{"compound": "Cu2ZnIn2S5", "space_group": "C2221", "method": "r²SCAN with the gap of HSE06, with independent particles", "highest principal refractive index n_max (1310 nm)": 2.70}
{"compound": "CuMg2InSe4", "space_group": "Pmn21", "method": "r²SCAN with the gap of HSE06, with independent particles", "highest principal refractive index n_max (1310 nm)": 2.44}
{"compound": "LaCuTe2", "space_group": "P21/c", "method": "r²SCAN with the gap of HSE06, with independent particles", "highest principal refractive index n_max (1310 nm)": 3.48}
{"compound": "In2(CN2)3", "space_group": "R-3c", "method": "r²SCAN with the gap of HSE06, with independent particles", "highest principal refractive index n_max (1310 nm)": 2.39}
{"compound": "LuCu3S3", "space_group": "R-3", "method": "r²SCAN with the gap of HSE06, with independent particles", "highest principal refractive index n_max (1310 nm)": 2.92}
{"compound": "Sc2SnTe4", "space_group": "C2/m", "method": "r²SCAN with the gap of HSE06, with independent particles", "highest principal refractive index n_max (1310 nm)": 3.84}
{"compound": "CuScSnS3", "space_group": "Pnma", "method": "r²SCAN with the gap of HSE06, with independent particles", "highest principal refractive index n_max (1310 nm)": 3.27}
{"compound": "CdI2-type MgI2", "method": "r²SCAN with the gap of HSE06, with independent particles", "highest principal refractive index n_max (1310 nm)": 2.13}
{"compound": "AgAlTeS", "space_group": "I212121", "method": "r²SCAN with the gap of HSE06, with independent particles", "highest principal refractive index n_max (1310 nm)": 2.56}
{"compound": "ScInTe3", "space_group": "Cmc21", "method": "r²SCAN with the gap of HSE06, with independent particles", "highest principal refractive index n_max (1310 nm)": 3.29}
{"compound": "SrBe2N2", "space_group": "I4/mcm", "system": "gap: G0W0, wavelength: 1310, height: 262", "method": "r²SCAN with the gap of G₀W₀@r²SCAN, with independent particles", "highest principal refractive index n_max (1310 nm)": 2.10}
{"compound": "CdI2-type SiS2", "space_group": "P-3m1", "method": "r²SCAN with the gap of HSE06, with independent particles", "highest principal refractive index n_max (1310 nm)": 2.72}
{"compound": "CuCd2AlS4", "space_group": "I-4", "method": "r²SCAN with the gap of HSE06, with independent particles", "highest principal refractive index n_max (1310 nm)": 2.36}
{"compound": "AgCd2InS4", "space_group": "Cm", "method": "r²SCAN with the gap of HSE06, with independent particles", "highest principal refractive index n_max (1310 nm)": 2.43}